DFT results

Task: estimate the r2SCAN+rVV10 result for tetrakis(ethylmethylamido)hafnium adsorbed on a full inhibitor layer of acetic acid (bound by AcOH + OH* → C2H3O2* + H2O; 3.4 per nm²) on amorphous SiO2 with 4.1 OH per nm² (1.45 nm² cell) (remark: not checked against measurements; one patch of a glass that a learned potential made; the slab has a lower form).
Answer: E_ads of the molecule (negative = bound) -1.02 eV

Task: estimate the r2SCAN meta-GGA result for an extra Li atom in amorphous La2O3 (Fermi level at mid-gap) (remark: not checked against measurements; a learned potential made the glass).
Answer: q of the most stable charge state 1 e

Q: What does LDA + Kubo-Greenwood on PBEsol geometries give for B atoms dispersed at random in the lattice interstices of rhodium in Fm-3m (defect-to-lattice-site ratio 12.0:100, frozen ions, orientationally averaged) (remark: not checked against measurements)?
A: The electrical resistivity in the T → 0 limit is 16.2 μΩ·cm and the residual resistivity per unit defect concentration is 1.3 μΩ cm per % of sites.

Q: What does r2SCAN on r2SCAN+rVV10 geometries give for a surface O atom (bonded to H and 2 Zr; donating an H bond to O; 0.7 Å below the surface's top heavy atom; one of 4 alike) of hydroxylated monoclinic ZrO2(001), with 7.5 bridging OH per nm²?
A: The O Bader charge (ground state) is -1.35 e and the Bader charge on O in the core-hole state, including the charge of the hole is -0.83 e.

Task: estimate the r2SCAN+rVV10 result for a full inhibitor layer of N,N-dimethylaniline (bound by PhNMe2 → C8H10N* + ½ H2) on clean Ru(0001) (grafting density 1.9 molecules/nm², 1.57 nm² simulation cell).
Answer: mean N-Ru bond length to the surface 2.25 Å, mean C-Ru bond length to the surface 2.24 Å, mean qB of the largest adsorbed fragment of each molecule -0.83 e and shift in the slab cell's dipole moment on inhibitor coverage, relative to the uninhibited surface (positive end towards vacuum counted as positive) 1.82 e Å

Task: estimate the r2SCAN+rVV10//rev-vdW-DF2 result for CH3C(CH2)NH2* dissociation to CH2C(CH2)NH2* + H* at the (111) surface of copper (remark: not checked against measurements).
Answer: energy of reaction with all species adsorbed separately 0.11 eV

Task: estimate the r2SCAN+rVV10 result for the reaction O-H* + O-MoF5* → (O)2MoF4* + HF (later ligand exchange; following O-H* + MoF6 → O-MoF5* + HF; the grafted Mo is bonded to one O and one OH of the surface) on amorphous InGaZnO4 with 6.9 OH per nm² (1.16 nm² cell) (remark: this method missed its lab check on barriers; one patch of a glass that a learned potential made).
Answer: forward activation energy 0.98 eV, barrier for the back reaction of the adsorbed products 0.35 eV and ΔE‡_overall, largest rise from any state to a subsequent one, desorption step included 1.07 eV

Q: What does rev-vdW-DF2 give for Al(CH2CHCH2)I2* dissociation into AlI2* and CH2CHCH2* on the Al/Rh-terminated RhAl(110) surface (remark: this method puts whole depositions too far uphill; a pose with a barely broken bond is lower)?
A: The energy of reaction with all species adsorbed separately is 0.17 eV.